Computed values

N12-SX run on rhombohedral PtTe (R-3m), uniaxial [1-100] strain of +1.2% finished: density of states within about 0.2 eV of the Fermi energy = 0.376 states/eV per atom, average vF = 9.500 10⁵ m/s
r2SCAN meta-GGA run on tetragonal CuSiSr (P4/nmm) finished: E_form = -0.35 eV/atom
HSE06 hybrid DFT run on monoclinic Br6K3Sc (C2/m) finished: theoretical VBM–CBM gap = 4.75 eV
BEEF-vdW run on Cd4SSe2Te (R3m) finished: average volume per atom = 31.1 Å³/atom